Calculations on K3Bi2SbSe6 (C2/m) with r²SCAN+rVV10 yield a volumetric mass density of 5.28 g/cm³, an energy above the lowest-energy combination of other phases of 9 meV atom⁻¹ and an E_coh per atom of 3.11 eV/atom.
With DFT-r2SCAN, we obtain for barium tantalum oxide (Ba8Ta7O24) (P-3m1) a volumetric mass density of 8.30 g/cm³, an energy above the lowest-energy combination of other phases of 13 meV atom⁻¹, an E_coh per atom of 6.85 eV/atom and a DOS(E_F) of 0.11 per eV per atom.
Calculations on NaPd3Si2 (Imma) with DFT-r2SCAN yield a bulk modulus B of 120 GPa.
Calculations on potassium bismuth oxide (KBiO3) (R-3) with DFT-HSE06 yield a calculated minimum vertical gap between the valence and conduction bands of 2.88 eV, a calculated energy gap including spin-orbit interaction of 2.80 eV, a volumetric mass density of 5.76 g/cm³ and an energy above the lowest-energy combination of other phases of -41 meV atom⁻¹. Measurements on KBiO3 (phase not stated) find a band gap of 2.04 eV.